r2SCAN+rVV10 gives the reaction SiH3* + H* → SiH2* + H2(g) (elimination from an adsorbed fragment; the group's H leaves with the other site's H) at the two atoms of one dimer (Si-SiH3 and Si-H) on otherwise H-covered Si(001)-2×1 (2.36 nm² cell) (remark: not checked against measurements) a barrier height of 2.74 eV and an overall reaction barrier, maximum energy rise from any state to a subsequent state, including product desorption of 2.74 eV.
rev-vdW-DF2//r2SCAN+rVV10 gives the reaction O-Hf(MeCp)2(OMe)* → O-HfH(MeCp)2* + H2C=O (β-hydride elimination; following O-H* + Hf(MeCp)2Me(OMe) → O-Hf(MeCp)2(OMe)* + CH4; the grafted Hf is bonded to one O of the surface) on silanol-terminated SiO<sub>2</sub>(101) in the α-cristobalite structure, α<sub>OH</sub> = 4.9 OH/nm² (single silanols only) (periodic surface cell, 1.63 nm²) (remark: not checked against measurements; a lower path may exist) a barrier height of 2.63 eV and a ΔE‡_rev (adsorbed products) of 0.43 eV.
RPBE//r2SCAN+rVV10 predicts that the reaction H(g) + SiH2Cl* → SiH2* + HCl(g) (abstraction by a radical) at a surface C atom on otherwise H-terminated 4H-SiC(000-1) (a neighbouring C is H-terminated, 0.98 nm² supercell) (remark: r2SCAN+rVV10 missed its lab check on barriers) has an E<sub>act</sub> (adsorbed reactants → TS) of 0.33 eV, a transition state energy E<sub>TS</sub> referenced to the non-interacting reactants of 0.40 eV, a ΔE‡_rev (adsorbed products → TS) of 0.52 eV and an effective barrier with desorption included (largest climb from any state to a later one along the reaction path) of 0.40 eV.
HSE06-D3(BJ)//r2SCAN+rVV10 gives the reaction N-H* + Hf(NMe2)4 → N-Hf(NMe2)3* + HNMe2 (first ligand exchange) on β-Si<sub>3</sub>N<sub>4</sub>(0001) with mixed NH<sub>2</sub> (6.0 per nm²) and NH (6.0 per nm²) termination (periodic surface cell, 1.50 nm²) (remark: r2SCAN+rVV10 missed its lab check on barriers) a barrier height referenced to the adsorbed state of 0.75 eV, a relative energy of the transition state (zero = separated reactants) of -0.20 eV, a ΔE‡_rev (adsorbed products) of 0.59 eV and an overall reaction barrier, maximum energy rise from any state to a subsequent state, including product desorption of 0.75 eV.
ωB97M-V//r2SCAN+rVV10 with a CCSD(T) cluster correction predicts that the reaction Ge2H6(g) + H* → GeH3* + GeH4(g) (exchange with a surface group; the molecule's Ge atom gives one of its own H atoms to the leaving group, and takes the surface's) at a surface Si atom on fully strained Si<sub>0.5</sub>Ge<sub>0.5</sub>(001)-(2×1) on the Si lattice, H-covered, in-plane strain −2.0% (periodic surface cell, 2.36 nm²) (remark: not checked against measurements; a lower path may exist; one random arrangement of the alloy) has a barrier height referenced to the adsorbed state of 1.96 eV, a relative energy of the transition state (zero = separated reactants) of 1.48 eV, a ΔE‡_rev (adsorbed products) of 1.87 eV and an overall reaction barrier, maximum energy rise from any state to a subsequent state, including product desorption of 1.96 eV.
HSE06-D3(BJ)//r2SCAN+rVV10 gives the etch step *TiF2 + HF(g) → *TiF2-F + H (on 1 F) (HF splitting its H-F bond) on fluorinated anatase TiO2(101), with 5.2 terminal F and 5.2 bridging F per nm² (supercell cross-section 1.16 nm²) (remark: not checked against measurements) an E<sub>act</sub> (adsorbed reactants → TS) of 0.90 eV and a transition state energy E<sub>TS</sub> referenced to the free reactants of 0.69 eV.
rev-vdW-DF2//r2SCAN+rVV10 predicts that the etch step *Hf + *OH + HCl(g) → *Hf-Cl + H2O(g) (HCl turning OH into H2O) on aminated monoclinic HfO<sub>2</sub>(001) with bridging NH<sub>2</sub> and OH densities of 3.8 and 3.8 nm⁻² (1.06 nm^2 surface supercell) (remark: not checked against measurements; the surface is metastable, as it has a lower form) has an E(TS) − E(adsorbed state) of 0.12 eV and an apparent activation barrier relative to the separated reactants of -0.13 eV.
RPBE//r2SCAN+rVV10 predicts that the reaction SiH2Cl* + H* → SiH2* + HCl(g) (elimination from an adsorbed fragment; the group's Cl leaves with the other site's H) at neighbouring atoms of two dimers in one row (Ge-SiH2Cl and Ge-H) on 2×1-reconstructed Ge(001), otherwise H-terminated (periodic surface cell, 2.56 nm²) (remark: not checked against measurements) has an activation barrier relative to the start of the reaction pathway of 2.38 eV.